First-principles data

[r2SCAN ΔSCF on r2SCAN+rVV10 geometries] OH-terminated amorphous SiO2 (4.1 OH nm⁻²), C atom (in a molecule with no bond to the surface; bonded to 3 H and O) of intact adsorbed MeOH, surface coverage 0.69 nm⁻² (remark: not checked against measurements; one small patch, and a learned potential made the glass; the surface is metastable, as it has a lower form): core-level C 1s binding-energy shift (relative to C bonded to 3 H and O in gaseous MeOH) = -0.31 eV, initial-state part of the C 1s shift (relative to C bonded to 3 H and O in gaseous MeOH) = 0.59 eV, final-state (screening) part of the C 1s shift (relative to C bonded to 3 H and O in gaseous MeOH) = -0.90 eV